DFT results

| crystal | case | functional | remark | result |
|---|---|---|---|---|
| amorphous TiO₂ with 4.1×10¹⁴ OH/cm² | reaction O-H* + TiCl4 → O-TiCl3* + HCl at a full inhibitor layer of butanethiol (bound by BuSH + OH* → C4H9S* + H2O; 2.7 per nm²), 1.46 nm² surface unit cell, gas-phase pressure of 10 Pa | transition-state theory on rev-vdW-DF2//r²SCAN+rVV10 | not checked against measurements; an unconfirmed saddle; one patch of a glass that a learned potential made; with estimated vibrations | Arrhenius Ea of the reaction from the adsorbed state at 250 °C 0.80 eV; log10 k_fwd (k_fwd in s⁻¹, adsorbed reactant) at 250 °C 5.4; lg(k_rev/s⁻¹), T = 250 °C 12.8; log10 of the reaction probability at 250 °C 0.0 |
| amorphous Si₃N₄ with surface densities of 4.3 NH₂ and 4.3 NH per nm² | reaction Ru(dmbd)(CO)3 → Ru(dmbd)(CO)2* + CO (Ru(dmbd)(CO)3 = tricarbonyl(2,3-dimethylbutadiene)ruthenium) at a full inhibitor layer of acetic acid (bound by AcOH + NH2* → C2H3O2* + NH3; 4.3 per nm²), less one molecule per cell,, 1.16 nm² surface unit cell, gas-phase pressure of 10 Pa | transition-state theory on optB88-vdW//r²SCAN+rVV10 | not checked against measurements; an unconfirmed saddle; its edge-sharing tetrahedra may be unusually reactive; one patch of a glass that a learned potential made; the slab has a lower form; with estimated vibrations | Arrhenius Ea of the reaction from the adsorbed state at 250 °C 1.89 eV; log10 k_fwd (k_fwd in s⁻¹, adsorbed reactant) at 250 °C -4.1; lg(k_rev/s⁻¹), T = 250 °C 6.0; log10 of the reaction probability at 250 °C -14.4 |
| amorphous SiO2 with 4.1 OH per nm² | reaction O-H* + MoCl5 → O-MoCl4* + HCl at a full inhibitor layer of pivalic acid (bound by tBuCOOH + OH* → C5H9O2* + H2O; 2.8 per nm²), less one molecule per cell,, 1.45 nm² cell, gas at 10 Pa | transition-state theory on r²SCAN+rVV10 | not checked against measurements; one patch of a glass that a learned potential made; the slab has a lower form; with estimated vibrations | Arrhenius Ea of the reaction from the adsorbed state at 400 °C 1.10 eV; log₁₀ of the Arrhenius prefactor for the surface reaction starting from the adsorbed state, in s⁻¹, at 400 °C 13.2; log10 k_fwd (k_fwd in s⁻¹, adsorbed reactant) at 400 °C 5.0; lg(k_rev/s⁻¹), T = 400 °C 8.5; Ea,des of the gaseous product at 400 °C (Arrhenius) 0.23 eV; log10 of the frequency factor for desorption of the gaseous product in s⁻¹ at 400 °C 14.3 |
| Cu (111), bare | reaction Hf(NMe2)4 → C8H23HfN4* + H* (by C-H scission; Hf(NMe2)4 = tetrakis(dimethylamido)hafnium) at a full inhibitor layer of (dimethylamino)dimethyl(octyl)silane (bound by SiMe2(nOct)(NMe2) → SiC12H28N* + ½ H2; 1.3 per nm²), 1.48 nm² surface unit cell, gas-phase pressure of 10 Pa | transition-state theory on optB88-vdW//r²SCAN+rVV10 | not checked against measurements; an unconfirmed saddle; the inhibitors move aside, over an unknown barrier; with estimated vibrations | Arrhenius Ea of the reaction from the adsorbed state at 250 °C 1.27 eV; log10 k_fwd (k_fwd in s⁻¹, adsorbed reactant) at 250 °C -2.3; log10 of the reaction probability at 250 °C -15.0 |
| amorphous InGaZnO₄ with 6.9×10¹⁴ OH/cm² | reaction O-H* + Ru(EtCp)2 → O-Ru(EtCp)* + EtCpH (Ru(EtCp)2 = bis(ethylcyclopentadienyl)ruthenium) at a full inhibitor layer of butanethiol (bound by BuSH + OH* → C4H9S* + H2O; 5.2 per nm²), less one molecule per cell,, 1.16 nm² surface unit cell, gas-phase pressure of 10 Pa | transition-state theory on rev-vdW-DF2//r²SCAN+rVV10 | not checked against measurements; a higher saddle may lie on the way; a lower path may exist; a spectator ligand has slipped on or left its metal; one patch of a glass that a learned potential made; the reference layer relaxed to a lower form; the slab has a lower form; with estimated vibrations | Arrhenius Ea of the reaction from the adsorbed state at 250 °C 4.09 eV; log10 k_fwd (k_fwd in s⁻¹, adsorbed reactant) at 250 °C -26.7; lg(k_rev/s⁻¹), T = 250 °C 11.6; log10 of the reaction probability at 250 °C -39.9 |
| amorphous Si₂N₂O (1.7 NH₂/nm², 3.4 OH/nm², 3.4 NH/nm²) | reaction O-H* + MoO2Cl2 → O-MoO2Cl* + HCl at a full inhibitor layer of (dimethylamino)trimethylsilane (bound by SiMe3(NMe2) + H* → SiC3H9* + C2H7N; 2.5 per nm²), less one molecule per cell,, 1.18 nm² surface unit cell, gas-phase pressure of 10 Pa | transition-state theory on HSE06-D3(BJ)//r²SCAN+rVV10 | not checked against measurements; its edge-sharing tetrahedra may be unusually reactive; one patch of a glass that a learned potential made; the slab has a lower form; with estimated vibrations | Arrhenius Ea of the reaction from the adsorbed state at 400 °C 0.53 eV; log10 k_fwd (k_fwd in s⁻¹, adsorbed reactant) at 400 °C 9.3; log10 of the reaction probability at 400 °C -0.5 |
| bare Ru(0001) | reaction HfCp2Cl2 → C10H9Cl2Hf* + H* (by C-H scission; HfCp2Cl2 = dichlorobis(cyclopentadienyl)hafnium) at a full inhibitor layer of butanethiol (bound by BuSH → C4H9S* + ½ H2; 5.7 per nm²), less one molecule per cell,, 1.57 nm² cell, gas at 10 Pa | transition-state theory on rev-vdW-DF2//r²SCAN+rVV10 | not checked against measurements; an unconfirmed saddle; with estimated vibrations | Arrhenius Ea of the reaction from the adsorbed state at 250 °C 1.49 eV; log10 k_fwd (k_fwd in s⁻¹, adsorbed reactant) at 250 °C -2.2; lg(k_rev/s⁻¹), T = 250 °C 10.1; log10 of the reaction probability at 250 °C -15.7 |
| Cu₂O(100) model of the Cu native oxide, with 5.6 bridging OH sites per nm² | reaction O-H* + HfCl4 → O-HfCl3* + HCl, 1.43 nm² surface unit cell, gas-phase pressure of 10 Pa | transition-state theory on rev-vdW-DF2//r²SCAN+rVV10 | this method missed its lab check on sticking probabilities; with estimated vibrations | Arrhenius Ea of the reaction from the adsorbed state at 250 °C 0.76 eV; log10 k_fwd (k_fwd in s⁻¹, adsorbed reactant) at 250 °C 5.8; lg(k_rev/s⁻¹), T = 250 °C 12.6; log10 of the reaction probability at 250 °C -0.1 |
| clean p(2×2)-reconstructed Ge(100) surface with asymmetric dimers | reaction SiH2Cl2 → SiH2Cl* + Cl*, 1.28 nm² surface unit cell, gas-phase pressure of 10 Pa | transition-state theory on HSE06-D3(BJ)//r²SCAN+rVV10 | r2SCAN+rVV10 missed its lab check on sticking probabilities; a lower path may exist | Arrhenius Ea of the reaction from the adsorbed state at 250 °C 0.31 eV; log10 k_fwd (k_fwd in s⁻¹, adsorbed reactant) at 250 °C 8.9; lg(k_rev/s⁻¹), T = 250 °C 0.4; log10 of the forward rate per site in s⁻¹ at 250 °C, ignoring the reverse reaction 2.7 |
| W (110), bare | reaction AlMe2(OiPr) → AlC4H10O* + CH3* (AlMe2(OiPr) = isopropoxodimethylaluminium) at a full inhibitor layer of bis(dimethylamino)dimethylsilane (bound by SiMe2(NMe2)2 → SiC4H12N* + C2H6N*; 1.3 per nm²), 1.48 nm² surface unit cell, gas-phase pressure of 10 Pa | transition-state theory on optB88-vdW//r²SCAN+rVV10 | not checked against measurements; from a constrained structure, not a true saddle; the top may be a constrained point on the way into the layer; with estimated vibrations | Arrhenius Ea of the reaction from the adsorbed state at 250 °C 0.74 eV; log10 k_fwd (k_fwd in s⁻¹, adsorbed reactant) at 250 °C 3.6; lg(k_rev/s⁻¹), T = 250 °C 3.9; log10 of the forward rate per site in s⁻¹ at 250 °C, ignoring the reverse reaction -4.1 |
| clean TiSi₂(001) with the C54 structure | reaction [C4H9S]* + Ru(tmm)(CO)3 → [C4H9S]Ru(tmm)(CO)2* + CO (Ru(tmm)(CO)3 = tricarbonyl(trimethylenemethane)ruthenium) at a full inhibitor layer of butanethiol (bound by BuSH → C4H9S* + H*; 5.1 per nm²), less one molecule per cell,, 1.57 nm² surface unit cell, gas-phase pressure of 10 Pa | transition-state theory on rev-vdW-DF2//r²SCAN+rVV10 | not checked against measurements; a higher saddle may lie on the way; an unconfirmed saddle; the slab has a lower form; with estimated vibrations | Arrhenius Ea of the reaction from the adsorbed state at 250 °C 1.93 eV; log10 k_fwd (k_fwd in s⁻¹, adsorbed reactant) at 250 °C -7.1; log10 of the reaction probability at 250 °C -21.3 |
| amorphous Al₂O₃ with 7.2×10¹⁴ OH/cm² | reaction MoCl5 → MoCl4* + Cl* at a full inhibitor layer of iodoethane (bound by EtI + H* → C2H5* + HI; 4.5 per nm²), less one molecule per cell,, 1.11 nm² surface unit cell, gas-phase pressure of 10 Pa | transition-state theory on HSE06-D3(BJ)//r²SCAN+rVV10 | not checked against measurements; a higher saddle may lie on the way; an unconfirmed saddle; one patch of a glass that a learned potential made; the slab has a lower form; with estimated vibrations | Arrhenius Ea of the reaction from the adsorbed state at 400 °C 0.40 eV; log10 k_fwd (k_fwd in s⁻¹, adsorbed reactant) at 400 °C 9.1; log10 of the forward rate per site in s⁻¹ at 400 °C, ignoring the reverse reaction 1.8 |
| clean TiN(100) | reaction GaMe3 → GaMe2* + Me* (GaMe3 = trimethylgallium), 1.16 nm² surface unit cell, gas-phase pressure of 10 Pa | transition-state theory on optB88-vdW//r²SCAN+rVV10 | r2SCAN+rVV10 missed its lab check on sticking probabilities; the saddle may be that of another motion; with estimated vibrations | Arrhenius Ea of the reaction from the adsorbed state at 250 °C 1.25 eV; log10 k_fwd (k_fwd in s⁻¹, adsorbed reactant) at 250 °C 1.4; lg(k_rev/s⁻¹), T = 250 °C 6.6; log10 of the forward rate per site in s⁻¹ at 250 °C, ignoring the reverse reaction -1.3 |
| Mo (110), bare | reaction Mo(cht)(CO)3 → Mo(cht)(CO)2* + CO* (Mo(cht)(CO)3 = tricarbonyl(cycloheptatriene)molybdenum) at a full inhibitor layer of pyridine (bound by pyridine → C5H4N* + ½ H2; 4.6 per nm²), less one molecule per cell,, 1.54 nm² surface unit cell, gas-phase pressure of 10 Pa | transition-state theory on optB88-vdW//r²SCAN+rVV10 | not checked against measurements; from a constrained structure, not a true saddle; the inhibitors move aside, over an unknown barrier; the top may be a constrained point on the way into the layer; with estimated vibrations | Arrhenius Ea of the reaction from the adsorbed state at 250 °C 1.55 eV; log10 k_fwd (k_fwd in s⁻¹, adsorbed reactant) at 250 °C -4.2; log10 of the reaction probability at 250 °C -14.4 |
| amorphous HfO₂ with 6.7×10¹⁴ OH/cm² | reaction [C2H5O]* + HfCl4 → Cl* + [C2H5O]HfCl3 at a full inhibitor layer of ethanol (bound by EtOH + OH* → C2H5O* + H2O; 5.9 per nm²), less one molecule per cell,, 1.19 nm² surface unit cell, gas-phase pressure of 10 Pa | transition-state theory on rev-vdW-DF2//r²SCAN+rVV10 | not checked against measurements; from a constrained structure, not a true saddle; one patch of a glass that a learned potential made; the top may be a constrained point on the way into the layer; with estimated vibrations | Arrhenius Ea of the reaction from the adsorbed state at 250 °C 0.24 eV; log10 k_fwd (k_fwd in s⁻¹, adsorbed reactant) at 250 °C 9.8; log10 of the reaction probability at 250 °C -2.8 |
| amorphous Ta₂O₅ with 4.7×10¹⁴ OH/cm² | reaction [C2H5O]* + Ru(EtCp)2 → EtCp* + [C2H5O]Ru(EtCp) (Ru(EtCp)2 = bis(ethylcyclopentadienyl)ruthenium) at a full inhibitor layer of ethanol (bound by EtOH + OH* → C2H5O* + H2O; 4.7 per nm²), 1.27 nm² surface unit cell, gas-phase pressure of 10 Pa | transition-state theory on ωB97M-V//r²SCAN+rVV10 | not checked against measurements; from a constrained structure, not a true saddle; one patch of a glass that a learned potential made; the products lie above the transition state; the slab has a lower form; with estimated vibrations | Arrhenius Ea of the reaction from the adsorbed state at 250 °C 2.70 eV; log10 k_fwd (k_fwd in s⁻¹, adsorbed reactant) at 250 °C -14.0; log10 of the reaction probability at 250 °C -26.5 |